DFT results

C1 Si1 (P6_3mc), substitutional B on the C site at the C-core 90° Shockley partial in the basal plane, 4H polytype, Burgers vector 1/3⟨1-100⟩, line along ⟨11-20⟩, glide plane (0001), core structure: glide set, with the single-period reconstruction, one defect per 12.3 Å of line; dielectric-dependent r2SCAN hybrid on r2SCAN geometries (remark: the same calculation in r2SCAN missed its lab check in Si); Eb to the dislocation (q = -1, Eb > 0 attractive): 1.13 eV
GaAs (gallium arsenide) (F-43m), substitutional Fe on the Ga site at the Ga-core 30° Shockley partial, Burgers vector 1/6⟨112⟩, line along ⟨110⟩, glide plane (111), core structure: glide set, with its core atoms paired along the line, one defect per 16.0 Å of line; dielectric-dependent r2SCAN hybrid on r2SCAN geometries (remark: the same calculation in r2SCAN missed its lab check in Si; includes the potential of a charged line, which depends on the cell); dislocation binding energy with the Fermi level at the middle of the band gap, positive if attractive, defect charge -1 in the bulk and +1 at the dislocation core: 0.14 eV
Ge (Fd-3m), Ga on Ge's site at the Lomer edge dislocation, Burgers vector 1/2⟨110⟩, line along ⟨110⟩, glide plane (001), core structure: 5/7 ring, one defect per 16.1 Å of line; HSE06 on r2SCAN geometries (remark: the same calculation in r2SCAN missed its lab check in Si; an electronic state is unsure; the crystal between the cell's cores is strongly sheared); Eb to the dislocation (q = -1, Eb > 0 attractive): 0.53 eV
Si (Fd-3m), Zn_i at the interstitial-type Frank partial, Burgers vector 1/3⟨111⟩, line along ⟨110⟩, fault plane (111), core structure: 5/7 ring, with every atom fourfold, one defect per 15.4 Å of line; dielectric-dependent r2SCAN hybrid on r2SCAN geometries (remark: the same calculation in r2SCAN missed its lab check); dislocation binding energy with the Fermi level at the middle of the band gap, positive if attractive, defect charge +1 in the bulk and 0 at the dislocation core: 1.38 eV